- amorphous SiO2 with 4.1 F per nm², ligand transfer F* + Zn(CH3)2 → CH3* + ZnF(CH3), which hands CH3 to a top Si atom (originally bonded to 3 O and 1 F), 1.45 nm² cell: r2SCAN+rVV10 (remark: one patch of a glass that a learned potential made; the surface is metastable, as it has a lower form) ΔZPE of activation from the adsorbed state 0.00 eV, zero-point contribution to the energy of the transition state above the separated reactants 0.03 eV, change in zero-point energy on adsorption, before reaction 0.03 eV, zero-point vibrational energy correction to the overall reaction energy, separated reactants to separated products 0.03 eV
- Ge(100)-(2×1), with one H on each dimer atom, etch step (*Ge)2(*GeH)Ge• + COF2(g) → (*Ge)2(*GeH)GeF + COF(g) (the dangling bond taking F from COF2), 1.28 nm² cell: r2SCAN+rVV10 ZPE correction to E<sub>a</sub> (adsorbed state → TS) -0.08 eV, zero-point energy difference, transition state minus isolated reactants -0.07 eV, vibrational zero-point correction to ΔE<sub>ads</sub> of the unreacted molecule 0.01 eV, zero-point contribution to ΔE<sub>rxn</sub> from separated reactants to separated products -0.10 eV